Simulation summary

1. B2NP (space group P-4m2), -1.2% biaxial strain in the (110) plane: HSEsol theoretical lowest direct bandgap 1.985 eV
2. Ag1 Cs1 Mg1 Te2 (space group No. 119): r2SCAN+D4 theoretical lowest direct bandgap 2.231 eV
3. LiZnP (space group F-43m): PBEsol0 theoretical lowest direct bandgap 3.123 eV
4. Al4 As4 In1 Sb1 (space group No. 160), under biaxial strain of -0.5% in the (112̄0) plane: PBEsol theoretical lowest direct bandgap 0.554 eV
5. InAl3Sb4 (space group R3m): HSE06 theoretical lowest direct bandgap 1.445 eV
6. Li1 Sb1 Te2 (space group No. 166): HSE06 theoretical lowest direct bandgap 1.232 eV, hole effective mass (harmonic mean over directions) 0.437 m₀
7. B1 In1 P2 (space group No. 160), +2.4% [11̄00] uniaxial strain, lateral dimensions fixed: HSE06 theoretical lowest direct bandgap 0.733 eV
8. BaSrAg2P2 (space group P-3m1): PBEsol (remark: doubtful: the gap is so narrow that the bands may be crossed or inverted) theoretical lowest direct bandgap 0.203 eV
9. Ba3Be3AsP2H3 (space group R3): r2SCAN theoretical lowest direct bandgap 2.275 eV
10. Pb2CdI6 (space group P-31m), -2.25% biaxial strain in the (0001) plane, other dimensions held: rev-vdW-DF2 theoretical lowest direct bandgap 2.509 eV
11. Ba1 O1 (space group No. 176): HSE06 theoretical lowest direct bandgap 2.652 eV; vs experiment: Ba1 O1 (NaCl type, Fm-3m): smallest direct gap = 3.98 eV (single crystal, 2 K, direct gap at X point)
12. Al5 As4 In2 P3 (space group No. 160), under uniaxial strain of -1.5% in the [0001] direction: HSE06 theoretical lowest direct bandgap 2.398 eV
13. ordered In₀.₂₅Al₀.₇₅As (space group No. 215), under uniaxial strain of -1.6% in the [001] direction: DD-r2SCANH theoretical lowest direct bandgap 2.182 eV
14. YSc4InN6 (space group P3m1): HSE06 theoretical lowest direct bandgap 2.225 eV
15. F8 Sr1 Y2 (space group No. 12), -1.5% [001] uniaxial strain, lateral dimensions fixed: optB86b-vdW theoretical lowest direct bandgap 7.259 eV
16. Na2LiTlI4 (space group Cmmm), +1% biaxial strain in the (010) plane, other dimensions held: r2SCAN theoretical lowest direct bandgap 3.761 eV